Crystal & Symmetry & Functional & Result \\
\hline
Al3AsP2 & P3m1 & revPBE+D3(BJ) & c13 45.48 GPa; c33 166.0 GPa; c44 39.99 GPa \\
HfSSi & P4/nmm & PBE+D3(BJ) & lowest optical phonon frequency at Γ (imaginary shown as negative) 104.4 cm^-1 \\